Formula & Space group & System & Method & Density of states within about 0.4 eV of the Fermi level [states/eV per atom] \\
\hline
Y8As4PSe3 & R-3m & neutral Y vacancy (next to 3 As, 1 P and 2 Se), 32-atom cell & HISS & 0.162 \\